Calculated properties

ωB97M-V//ωB97X-D3(BJ) gives the gas-phase ion-pair formation e⁻ + SnBrI → SnI⁺ + Br⁻ + e⁻ (remark: not checked against measurements) a thermodynamic threshold (T = 0 K) of 6.98 eV. CCSD(T)//ωB97X-D3(BJ) predicts that the gas-phase ion-pair formation e⁻ + CH2(SiMe3)2 → (CH3)3SiCHSi(CH3)3⁺ (rearranged) + H⁻ + e⁻ (parent molecule: bis(trimethylsilyl)methane) (remark: not checked against measurements) has a thermodynamic threshold (T = 0 K) of 9.63 eV. r2SCAN-D4//ωB97X-D3(BJ) gives the gas-phase dissociative electron attachment e⁻ + GaMe2(CH2Ph) → GaMe(CH2Ph) + CH3⁻ (remark: not checked against measurements) a thermodynamic threshold (T = 0 K) of 3.05 eV. ωB97M-V//ωB97X-D3(BJ) gives the gas-phase dissociative ionization e⁻ + MoCp(allyl) → MoCp⁺ + allyl + 2 e⁻ (remark: not checked against measurements; a ground state's spin is unsure) a thermodynamic threshold (T = 0 K) of 9.50 eV. r2SCAN-D4//ωB97X-D3(BJ) gives the gas-phase dissociative ionization e⁻ + BMe(NH3) → B(NH3) + CH3⁺ + 2 e⁻ (remark: not checked against measurements) a thermodynamic threshold (T = 0 K) of 13.63 eV. ωB97M-V//ωB97X-D3(BJ) gives electron-impact cracking of PbCl2 gas to PbCl⁺ + Cl + 2e⁻ (remark: not checked against measurements) a thermodynamic threshold (T = 0 K) of 10.80 eV. PBE0-D3(BJ)//ωB97X-D3(BJ) predicts that the electron-induced ion-pair dissociation of gaseous InCl2(NiPr2) into the InCl2⁻ anion and a rearranged NiPr2⁺ cation (remark: not checked against measurements) has a thermodynamic threshold (T = 0 K) of 4.23 eV. ωB97M-V//ωB97X-D3(BJ) gives dissociative electron capture by gaseous SnBrI3 to give SnI3⁻ and atomic bromine (remark: not checked against measurements) a thermodynamic threshold (T = 0 K) of -1.10 eV.